revPBE run on Si2CGe (space group P3m1, #156) finished: density of states within about 0.2 eV of the Fermi level = 0.204 states/eV per atom
rev-vdW-DF2 run on PbCr2SiO6 (space group P4mm) finished: density of states within about 0.2 eV of the Fermi level = 0.370 states/eV per atom, spin polarisation near the Fermi level = 99.90 %, largest spin moment on one atom = 2.189 μB
DFT-r2SCAN run on Mg4ReN4 (space group P-43m, #215) finished: density of states within about 0.2 eV of the Fermi level = 0.216 states/eV per atom, spin polarisation near the Fermi level = 52.81 %, largest spin moment on one atom = 1.973 μB
DFT-PBEsol run on ZrCl3 (space group P6_3/mcm, #193), biaxial ε∥ = +2%, (11-20) plane (remark: doubtful) finished: density of states within about 0.2 eV of the Fermi level = 0.425 states/eV per atom
DFT-r2SCAN run on CrWB2 (space group Amm2, #38), biaxial ε∥ = +2.4%, (100) plane finished: density of states within about 0.2 eV of the Fermi level = 0.581 states/eV per atom, mean Fermi velocity = 4.186 10⁵ m/s
DFT-PBE run on Zr2CoNiIn (space group Cmmm) finished: density of states within about 0.2 eV of the Fermi level = 0.706 states/eV per atom
DFT (LDA) run on WTaS2Se2, freestanding sheet finished: density of states within about 0.2 eV of the Fermi level = 0.550 states/eV per atom
DFT-r2SCAN run on NbSi2C3 (space group I-4m2, #119), uniaxial strain ∥ [001]: -2% finished: density of states within about 0.2 eV of the Fermi level = 0.419 states/eV per atom, energy relative to the unstrained cell = 3.183 meV/atom, uniaxial stress, positive in tension = -4.125 GPa
DFT (LDA) run on Ti2TaCu3 (space group P3m1, #156), under 5 GPa finished: density of states within about 0.2 eV of the Fermi level = 1.015 states/eV per atom
MS2 run on CuGaF4 (space group Cmmm, #65) (remark: doubtful) finished: density of states within about 0.2 eV of the Fermi level = 0.233 states/eV per atom
DFT-r2SCAN run on Hg3Te2S (space group P-3m1, #164) (remark: doubtful) finished: density of states within about 0.2 eV of the Fermi level = 0.441 states/eV per atom
WC run on TiRu2Cu (space group P4/mmm) finished: density of states within about 0.2 eV of the Fermi level = 1.138 states/eV per atom, mean Fermi velocity = 3.306 10⁵ m/s
PW91+SOC run on ReSTe, freestanding sheet finished: density of states within about 0.2 eV of the Fermi level = 0.837 states/eV per atom
DFT-PBEsol run on fluorite-type CoSi2 (space group Fm-3m) finished: density of states within about 0.2 eV of the Fermi level = 0.337 states/eV per atom, mean Fermi velocity = 7.628 10⁵ m/s
DFT (LDA) run on MnTi2HfO6 (space group R3, #146) (remark: doubtful) finished: density of states within about 0.2 eV of the Fermi level = 0.289 states/eV per atom, spin polarisation near the Fermi level = -84.68 %, largest spin moment on one atom = 4.183 μB
DFT (LDA) run on GaAlAsBi (space group R3m, #160), +1% (11-20) biaxial strain, out-of-plane dimension fixed finished: density of states within about 0.2 eV of the Fermi level = 0.069 states/eV per atom, energy relative to the unstrained cell = 2.281 meV/atom, mean in-plane stress, positive in tension = 1.296 GPa
DFT-PBEsol run on TiNbSi4 (space group Amm2, #38), uniaxial strain ∥ [001]: +3% finished: density of states within about 0.2 eV of the Fermi level = 0.447 states/eV per atom, energy relative to the unstrained cell = 6.670 meV/atom, uniaxial stress, positive in tension = 4.887 GPa
DFT-PBE run on RhCu3 (space group Cmmm, #65), +1.5% (001) biaxial strain, out-of-plane dimension fixed finished: density of states within about 0.2 eV of the Fermi level = 0.781 states/eV per atom, mean Fermi velocity = 3.643 10⁵ m/s, energy relative to the unstrained cell = 5.295 meV/atom
DFT (LDA) run on WC-type HfN, under 5 GPa finished: density of states within about 0.2 eV of the Fermi level = 0.727 states/eV per atom
DFT (LDA) run on CoFe (space group Pm-3m) (remark: doubtful) finished: density of states within about 0.2 eV of the Fermi level = 3.289 states/eV per atom, mean Fermi velocity = 1.650 10⁵ m/s
PBE+D3(BJ) run on LaYTe6 (space group Amm2, #38), biaxial ε∥ = +0.5%, (001) plane finished: density of states within about 0.2 eV of the Fermi level = 0.265 states/eV per atom, energy relative to the unstrained cell = 0.758 meV/atom, mean in-plane stress, positive in tension = 0.714 GPa
DFT-PBEsol run on Se (space group Pmma, #51), biaxial ε∥ = +0.75%, (010) plane finished: density of states within about 0.2 eV of the Fermi level = 0.510 states/eV per atom, mean in-plane stress, positive in tension = 0.844 GPa
DFT (LDA) run on ordered Nb0.5Ta0.5C (space group P4/mmm, #123), constrained to the VTaC2 lattice finished: density of states within about 0.2 eV of the Fermi level = 0.313 states/eV per atom, mean Fermi velocity = 9.003 10⁵ m/s
PBE+D3(BJ) run on AuBiS2 (space group P3m1, #156), constrained to the AuInS2 lattice finished: density of states within about 0.2 eV of the Fermi level = 0.263 states/eV per atom, mean Fermi velocity = 4.718 10⁵ m/s